Computed values

Calculations on Ga2AgMn (P4/mmm) with DFT-PBEsol yield a min. optical phonon freq. at Γ (imag. as negative) of 44.50 cm⁻¹.